First-principles data

crystal, case, theory, remark, result
gas-phase addition pathway from OsO4 + HCHO to OsO2(HCOO)(OH), -, PBE0-D3(BJ)//ωB97X-D3(BJ), not checked against measurements, molar reaction enthalpy ΔrH at T = 298 K -154.2 kJ mol⁻¹
fcc Rh Σ3(112)[1-10] symmetrical tilt grain boundary with Mo solute, area per solute atom of 0.71 nm², RPBE, only its sign in r2SCAN was checked against measurements, "solute-induced change in the work of separation per solute atom in the Rice-Wang model, lowest-energy site on either fracture surface (negative = embrittling) -0.25 eV"
dissociation of adsorbed COOH into adsorbed CO2 and H on Co(0001), -, rev-vdW-DF2, not checked against measurements, reaction energy with each species adsorbed separately -0.15 eV
wurtzite-structure Al0.83Sc0.17N with 16.7% of its cation sites occupied by Lu, "relaxed lattice parameters and positions (zero stress), one Al32Sc8Lu8N48 SQS, no configurational averaging", PBEsol, not checked against measurements, lattice parameter a 3.293 Å; lattice constant c 5.041 Å
Ru(EtCp)2 adsorbed on Ru(0001) precovered with 5.0 O per nm², 1.59 nm² surface supercell, r2SCAN+rVV10//rev-vdW-DF2, the same calculation in rev-vdW-DF2 missed its lab check on clean surfaces, adsorption energy E_ads (negative = bound) -1.83 eV; adsorption energy relative to that on the clean surface (positive = destabilized) 0.00 eV
amorphous Al2O3 between TaN(001) electrodes, N atom (bonded to 6 Ta at 2.20 to 2.27 Å; 4.4 Å into the electrode from the electrode's outer plane) in a stack, LAK ΔSCF on r2SCAN geometries, "atoms' shifts narrowly missed their lab check; one small model of the interface; the stack has a lower, rebuilt form", "N 1s binding energy relative to the Fermi level, calibrated to one measured line 397.98 eV; N 1s core-level shift (CLS) with respect to the mean line inside the electrode 0.02 eV"
gaseous SiH(CH3)2, -, ωB97X-D3(BJ), -, permanent dipole moment 0.94 D
"InMe3 adsorbed on hydroxylated wurtzite ZnO(0001), with 5.6 bridging OH per nm²", "intact molecule, surface coverage 0.92 nm^-2", RPBE-D3//r2SCAN+rVV10, "not checked against measurements; the slab has an unscreened polarization field; at best metastable, as a reacted form is lower in r2SCAN+rVV10; a bond of the surface opens", adsorption energy (negative if bound) -1.50 eV